PET-OMat-S (machine-learned potential) predicts that monoclinic FePt₅ intermetallic (C2/m) (ε_biax = +1% in the (100) plane) has a volume of 15.3 Å³ per atom.

PET-OMat-S (machine-learned potential) gives Fe7Re6 (R-3m) a volume of 12.4 Å³ per atom.

LDA predicts that monoclinic W₅Mo₇ intermetallic (P2/m) has an optical reflectivity at a wavelength of 589 nm of 59.80 %, an imaginary part of the refractive index at 589 nm of 3.844, a refractive index at 193 nm of 0.860 and an imaginary part of the refractive index at 193 nm of 3.226.

PBEsol+D3(BJ) gives InOBr (Pmmn) (on the lattice of TlOBr) a bulk modulus B_0 of 28 GPa.